At the transition-state theory on ωB97M-V//r²SCAN+rVV10 with a CCSD(T) cluster correction level, the reaction O-H* + SiH3(NMe2) → O-SiH3* + HNMe2 (first ligand exchange) on amorphous SiO₂ with a surface OH concentration of 4.1 per nm² (1.45 nm² supercell) (remark: r2SCAN+rVV10 missed its lab check on barriers; a lower path may exist; one patch of a glass that a learned potential made; the products lie above the transition state) shows a decadic logarithm of the rate per available site in 1/s, from the gas phase over the barrier, at 1 Torr and 300 °C of 4.3, a decadic logarithm of the rate per available site in 1/s, from the gas phase over the barrier, at 1 Torr and 400 °C of 3.6, a base-10 logarithm of the rate constant (s⁻¹) at 100 °C, with the adsorbed state as the initial state of 9.8, a base-10 logarithm of the rate constant (s⁻¹) at 200 °C, with the adsorbed state as the initial state of 10.2, a base-10 logarithm of the rate constant (s⁻¹) at 300 °C, with the adsorbed state as the initial state of 10.4 and a base-10 logarithm of the rate constant (s⁻¹) at 400 °C, with the adsorbed state as the initial state of 10.6.
According to transition-state theory on RPBE//r²SCAN+rVV10, the reaction H2(g) + F* → H* + HF(g) (exchange with a surface group; the two bonds swap partners) at a surface Si atom on F-covered Si(111) (1.15 nm² supercell) (remark: not checked against measurements) has a decadic logarithm of the rate per available site in 1/s, from the gas phase over the barrier, at 1 Torr and 400 °C of -13.0, a decadic logarithm of the rate per available site in 1/s, from the gas phase over the barrier, at 1 Torr and 600 °C of -9.0, a decadic logarithm of the rate per available site in 1/s, from the gas phase over the barrier, at 1 Torr and 800 °C of -6.5 and a decadic logarithm of the rate per available site in 1/s, from the gas phase over the barrier, at 1 Torr and 1000 °C of -4.7.
According to transition-state theory on rev-vdW-DF2//r²SCAN+rVV10, the etch step (*Si)2Ge(OH)2 + H2O(g) → (*Si)Ge(OH)3 + *SiH (H2O breaking the Ge-Si back bond; once the site has reacted with 1 H2O) on (2×1) Si₀.₅Ge₀.₅(100) with one hydrogen atom chemisorbed on each atom of the surface dimers (fourfold-coordinated Ge, initially 1.79/1.80 Å from its O neighbors and 2.40/2.41 Å from its Si neighbors, 2.41 Å bond dissociates, 1.22 nm² simulation cell) (remark: r2SCAN+rVV10 missed its lab check on barriers; one random arrangement of the alloy) has a log base 10 of the number of barrier crossings per second per open site from the gas at 25 °C and 1 Torr of -18.2, a log base 10 of the number of barrier crossings per second per open site from the gas at 250 °C and 1 Torr of -9.7, a log base 10 of the number of barrier crossings per second per open site from the gas at 600 °C and 1 Torr of -5.0, a log10 of the forward rate constant (s⁻¹) at 25 °C, starting from the adsorbed reactant of -14.7, a log10 of the forward rate constant (s⁻¹) at 250 °C, starting from the adsorbed reactant of -3.2 and a log10 of the forward rate constant (s⁻¹) at 600 °C, starting from the adsorbed reactant of 2.9.